LaAlO3 in I4/mcm, neutral La vacancy, 40-atom cell, from the pure elements by PBE → formation enthalpy 11.9 eV
Ga2TeSe in Cm, sheet, 1 layer by PBE+D3(BJ) (remark: doubtful) → E_vac − E_VBM 5.3 eV
(110) tetragonal zircon VBiO₄ surface in #141, d_slab = 7.7 Å by HSE06 → E_vac − E_VBM 8.3 eV
Sn3GeO8 in Pmmm, neutral F interstitial, 24-atom cell, from the pure elements by PBEsol → formation enthalpy 1.1 eV
(010) Ge₂Sb₂Te₅ surface in #8, d_slab = 12.0 Å by r²SCAN → surface energy per unit area 0.1 J/m^2
CdI2-type HfSe₂, 2D slab, 2 ML by PBE+D3(BJ) → electron affinity (EA) 5.0 eV
(010) WPSb surface in #36, d_slab = 12.1 Å by PBEsol → surface energy per unit area 1.2 J/m^2
MnGe in P213, (001) surface, 9.4 Å film by PBEsol → spin polarization around the Fermi energy 5.42 %, highest spin magnetic moment among all atomic sites 2.811 μ_B
(110) LaB₅C surface in #99, d_slab = 5.9 Å by LDA (remark: doubtful: it includes the strain energy of another functional's geometry) → surface energy per unit area 2.5 J/m^2
Mo₂W₂Nb in #8 by PBE → computed E_gap 0.0 eV
(112̄0) Cd₂SSe surface in #156, d_slab = 6.4 Å by PBE+D3(BJ) (remark: doubtful: it includes the strain energy of another functional's geometry) → surface energy per unit area 0.5 J/m^2
Zn₃Mg₂Te₅ in #160 by PBEsol → computed maximum bandgap in the neighbourhood of the Fermi energy 1.362 eV, computed HOMO-LUMO energy gap ΔEHL 1.362 eV
aurostibite (AuSb₂) by PBEsol → E_form -0.1 eV/atom [experiment: formation enthalpy = -19.5 kJ/mol (298 K)]
CoNi2Si6 in Immm, (001) surface, 17.0 Å film by PET-OMat-S (machine-learned potential) → surface energy per unit area 1.3 J/m^2
(001) HfO₂ surface in #61, d_slab = 5.0 Å by MACE-MPA-0 (machine-learned potential) (remark: doubtful) → surface energy per unit area 1.3 J/m^2
rhombohedral Bi2Se3 in R-3m, sheet, 1 layer by PBE+D3(BJ) → cleavage energy Ecl 0.4 J/m^2
SnSi5Ge6 in Pm, Al substituting for Si (site 4 of 5), 1 in 10 by r²SCAN → cell parameter a 6.937 Å, lattice parameter b 3.981 Å, c lattice constant 9.816 Å, average bond length at the dopant site (4 nearest neighbors) 2.451 Å, per-atom volume change ΔV/V0 0.818 %
ZrGeSi₄N₈ in #216 by GFN1-xTB (tight binding) → shear sound speed (polycrystalline) 4.540 km s⁻¹, Debye characteristic temperature from elastic data 705.8 K
β-GaInO₃ by TPSS (remark: doubtful) → direction-averaged hole mass mh (harmonic mean) 0.625 m_e
awaruite (FeNi₃), (111)-oriented surface, d_slab = 4.0 Å by vdW-DF-C09 (remark: doubtful: it includes the strain energy of another functional's geometry) → surface energy per unit area 2.8 J/m^2
ZnCd₄MgSeS₅ in #6 by MACE-MPA-0 (machine-learned potential) → V/N 25 Å^3/atom
Zn₅Mg₃O₈ in #6, Y on the Mg site (Y_{Mg}) (site 2 of 3), 1-in-6 replacement by LDA (remark: doubtful: it includes the strain energy of another functional's geometry) → substitution energy -1.1 eV
GaAlSbAs in R3m, (11-20) surface, 8.3 Å film by r²SCAN+D3(BJ) → computed E_gap 1.1 eV
Ga₅As₂Sb₃ in #160 by r²SCAN → DOS near EF (about ±0.4 eV) 0.038 states/eV per atom